DFT results

GaH6Li2Tc in Cm | r2SCAN meta-GGA | magnitude of e²qQ/h at the Tc site: 13.4 MHz | highest Tc NQR frequency: 2.16 MHz | gallium electric field gradient (Vzz): -27.0 ×10²¹ V/m² | ηQ(Ga): 0.04 | magnitude of e²qQ/h at the Ga site: 111 MHz | highest Ga NQR frequency: 55.7 MHz
CuGaPt4 in C2/m | r2SCAN meta-GGA | magnitude of e²qQ/h at the Ga site: 14.0 MHz | highest Ga NQR frequency: 7.51 MHz
Li2Sc2Se6Zr in C2/m | r2SCAN meta-GGA | magnitude of e²qQ/h at the Sc site: 3.34 MHz | highest Sc NQR frequency: 0.672 MHz | zirconium electric field gradient (Vzz): -1.99 ×10²¹ V/m² | ηQ(Zr): 0.23 | magnitude of e²qQ/h at the Zr site: 8.48 MHz | highest Zr NQR frequency: 2.52 MHz
Ba2GaSbS5 in Pnma | r2SCAN+rVV10 | magnitude of e²qQ/h at the Ga site: 20.4 MHz | highest Ga NQR frequency: 11.6 MHz | antimony electric field gradient (Vzz): -24.4 ×10²¹ V/m² | ηQ(Sb): 0.49 | magnitude of e²qQ/h at the Sb site: 320 MHz | highest Sb NQR frequency: 92.2 MHz
C13H11BF2N2O in P-1 | r2SCAN+rVV10 | magnitude of e²qQ/h at the O site: 7.93 MHz | highest O NQR frequency: 2.37 MHz
GeO2 in I-42d | r2SCAN meta-GGA | magnitude of e²qQ/h at the O site: 7.46 MHz | highest O NQR frequency: 2.12 MHz
CuIn5LaPt in Imm2 | r2SCAN meta-GGA | magnitude of e²qQ/h at the Cu site: 8.67 MHz | highest Cu NQR frequency: 4.58 MHz
Ga3NiPd2Sc3 in P-62m | r2SCAN meta-GGA | magnitude of e²qQ/h at the Ni site: 16.5 MHz | highest Ni NQR frequency: 8.25 MHz | palladium electric field gradient (Vzz): 16.0 ×10²¹ V/m² | ηQ(Pd): 0.00 | magnitude of e²qQ/h at the Pd site: 255 MHz | highest Pd NQR frequency: 76.6 MHz
Nb4RhTa4 in I4/mmm | r2SCAN meta-GGA | magnitude of e²qQ/h at the Nb site: 32.7 MHz | highest Nb NQR frequency: 5.45 MHz | rhodium electric field gradient (Vzz): 10.4 ×10²¹ V/m² | ηQ(Rh): 0.00
AsTe2Zr2 in R-3m | r2SCAN+rVV10 | magnitude of e²qQ/h at the As site: 10.7 MHz | highest As NQR frequency: 5.35 MHz | tellurium electric field gradient (Vzz): -3.13 ×10²¹ V/m² | ηQ(Te): 0.00
Cl8Co2HgK in P-1 | r2SCAN+U+rVV10 | magnitude of e²qQ/h at the Co site: 51.1 MHz | highest Co NQR frequency: 10.9 MHz
Ba2Ga4In3Zn in P-4m2 | r2SCAN meta-GGA | magnitude of e²qQ/h at the Zn site: 9.58 MHz | highest Zn NQR frequency: 2.87 MHz
Ca2Ge3La3 in P63/mcm | r2SCAN meta-GGA | magnitude of e²qQ/h at the La site: 41.1 MHz | highest La NQR frequency: 8.58 MHz | germanium electric field gradient (Vzz): 5.80 ×10²¹ V/m² | ηQ(Ge): 0.59 | magnitude of e²qQ/h at the Ge site: 27.5 MHz | highest Ge NQR frequency: 4.45 MHz
Si6Ta2V in C222 | r2SCAN meta-GGA | magnitude of e²qQ/h at the V site: 2.93 MHz | highest V NQR frequency: 0.594 MHz
Cs2CuNbS4 in Fddd | r2SCAN+rVV10 | magnitude of e²qQ/h at the Cu site: 7.49 MHz | highest Cu NQR frequency: 3.84 MHz | niobium electric field gradient (Vzz): -4.91 ×10²¹ V/m² | ηQ(Nb): 0.32 | magnitude of e²qQ/h at the Nb site: 38.0 MHz | highest Nb NQR frequency: 6.28 MHz
CoGa2Ti6 in P-62m | r2SCAN meta-GGA | magnitude of e²qQ/h at the Ga site: 40.5 MHz | highest Ga NQR frequency: 20.3 MHz